Calculated properties

formula  symmetry  system  expt.  theory  result
BiBO3  Pna21  -  -  r2SCAN + spin-orbit coupling  valence spin splitting 11 meV; conduction spin splitting 600 meV; conduction spin splitting coefficient α 1.8 eV Å
ZrGaTlBr6  P-31c  -  -  r2SCAN+rVV10  field gradient Vzz (Zr) -0.048 ×10²¹ V/m²; field gradient's asymmetry (Zr) 0.00; quadrupole coupling size (Zr) 0.206 MHz; highest NQR line (Zr) 0.062 MHz; field gradient Vzz (Br) -11.7 ×10²¹ V/m²; field gradient's asymmetry (Br) 0.94
IrYSrO6  P-31c  -  -  r²SCAN  bulk over shear modulus 2.26; longitudinal sound speed 4.85 km/s; transverse sound speed 2.56 km/s; mean sound speed 2.86 km/s; Debye temperature 345 K; minimum lattice thermal conductivity 0.91 W/(m K)
Nb6Sr14O29  P1  -  -  r²SCAN  distance to the next valence band 0.07 eV
Mn4Sb3Te  P-6m2  -  -  r²SCAN  mean Bader basin volume (Mn) 13.8 Å³; mean Bader basin volume (Sb) 30.4 Å³; mean Bader basin volume (Te) 34.1 Å³
Sc3GeC  Cmcm  -  -  r²SCAN  mean Bader basin volume (Sc) 12.3 Å³; mean Bader basin volume (Ge) 32.4 Å³; mean Bader basin volume (C) 18.6 Å³
Sr3Pt2Ge4  C2/m  -  -  r²SCAN  elastic constant (C46) -2.2 GPa
Cu4RhY  F-43m  -  -  r²SCAN  unscreened plasma energy of free electrons 3.75 eV; lowest plasmon 12.77 eV; plasmonic quality −ε1/ε2 at 633 nm 0.06; sunlight absorbed by an opaque piece 37 %; daylight through a 10 nm film 21 %; mean interband ε2 from 800 to 2500 nm 45
TaRb3Te2Se2  Fmm2  -  -  r2SCAN+rVV10  band centre from the valence band top (filled shells, Te 5p) -1.13 eV; electrons per atom (filled shells, Se 4p) 4.8; band centre from the valence band top (filled shells, Se 4p) -1.63 eV
GaAg6Ca12  Im-3  -  -  r²SCAN  mean Bader basin volume (Ca) 19.1 Å³; mean Bader basin volume (Ag) 44.3 Å³; mean Bader basin volume (Ga) 67.8 Å³
SnFe5  P-3m1  -  -  r²SCAN  unscreened plasma energy of free electrons 5.48 eV; least unscreened plasma energy over polarisations 5.17 eV; lowest plasmon 15.44 eV; plasmonic quality −ε1/ε2 at 633 nm 0.26; sunlight absorbed by an opaque piece 39 %; daylight through a 10 nm film 29 %
GaCrNbC  P-6m2  -  -  r²SCAN  shear modulus 88.7 GPa; Young's modulus 227 GPa; Poisson ratio 0.28; density 7.17 g/cm³; hydrostatic bulk modulus 172 GPa; universal anisotropy index 0.16
vacancy-ordered double perovskite PdK2Cl6  -  -  formation enthalpy = -1187 kJ/mol (single crystal, 298 K)  r²SCAN  energy of formation -1.40 eV per atom
PaLaSi2O8  I-4m2  -  -  r2SCAN shifted to the HSE06 gap  refractive index at long wavelengths 1.90; electronic permittivity 3.61; refractive index at 589 nm 1.94; birefringence at long wavelengths 0.081; birefringence at 589 nm 0.086; Abbe number 30
AlRh8  I4/mmm  -  -  r²SCAN  electrons per atom (filled shells, Rh 4d) 8.2; band centre from the Fermi level (filled shells, Rh 4d) -2.96 eV; electrons per atom (filled shells, Al 3p) 2.1; band centre from the Fermi level (filled shells, Al 3p) -4.00 eV
BiFe6La12  Im-3  -  -  r²SCAN  nearest neighbours (Fe–Fe) 2.24 Å; nearest neighbours (La–Fe) 2.86 Å; nearest neighbours (La–Bi) 3.76 Å
Rh5Zn2GaB2  P4/mbm  -  -  r²SCAN  colour CIELAB (L*) 74; colour CIELAB (a*) 1; colour CIELAB (b*) 0.00; colour CIELAB (C*) 1
Ga9Ag3Sr  C2/m  -  -  r²SCAN  states at the Fermi level 0.31 per eV per atom
Rh3MnNa3S8  R-3m  -  -  r²SCAN  energy above hull 13 meV/atom; cohesive energy 4.00 eV/atom; density 4.08 g/cm³
N2H8PtCl6  Fm-3m  -  -  r2SCAN+rVV10  electrons per atom (filled shells, N 2p) 4.2; band centre from the valence band top (filled shells, N 2p) -7.58 eV; electrons per atom (filled shells, H 1s) 0.4; band centre from the valence band top (filled shells, H 1s) -7.58 eV; electrons per atom (filled shells, Pt 5d) 8.0; band centre from the valence band top (filled shells, Pt 5d) -3.26 eV
Ba2Au4GaSi3  P-4m2  -  -  r²SCAN  shear modulus 38.2 GPa; Young's modulus 99.1 GPa; Poisson ratio 0.30; density 9.35 g/cm³; hydrostatic bulk modulus 81.6 GPa; universal anisotropy index 0.45
CdNaSbTe3  P21/m  121Sb Mössbauer effect  -  r2SCAN+rVV10  isomer shift against InSb (Sb) -6.58 mm/s; quadrupole coupling (Sb) 3.41 mm/s; field gradient Vzz (Sb) -7.78 ×10²¹ V/m²; field gradient's asymmetry (Sb) 0.05
Pd4Ba2SbAs3  P-4m2  -  -  r²SCAN  absorption of a small sphere in water (400 to 700 nm) 27 μm²/μm³; absorption of a small sphere in water (700 to 1350 nm) 7.3 μm²/μm³
Tb2PrK3Se6  C2/m  -  -  r2SCAN+rVV10  distance to the next valence band 0.00 eV
Mn2AgLiCl6  R3  -  -  HSE06  calculated band gap 4.86 eV
BaCuBi3  Pmn21  -  -  r2SCAN+rVV10  states at the Fermi level 0.49 per eV per atom
AlMn4Zr  F-43m  -  -  r²SCAN  absorption of a small sphere in water (400 to 700 nm) 14 μm²/μm³; absorption of a small sphere in water (700 to 1350 nm) 3.5 μm²/μm³
TcAgKCl6  P-31c  -  -  HSE06  calculated least direct gap 2.63 eV
MoCoKCl6  C2  -  -  r2SCAN+U+rVV10  electrons per atom (filled shells, Cl 3p) 5.5; band centre from the valence band top (filled shells, Cl 3p) -2.41 eV
WRbCsF6  P-31c  -  -  HSE06  calculated band gap 2.09 eV
BiTi2S  R-3m  -  -  r²SCAN  states at Fermi level with spin-orbit coupling 0.81 per eV per atom
AgBaSi2  Cmcm  -  -  r²SCAN  electrons per atom (filled shells, Ba 5p) 6.0; band centre from the Fermi level (filled shells, Ba 5p) -13.23 eV; electrons per atom (filled shells, Ag 4d) 9.8; band centre from the Fermi level (filled shells, Ag 4d) -4.99 eV; electrons per atom (filled shells, Si 3p) 3.3; band centre from the Fermi level (filled shells, Si 3p) -2.74 eV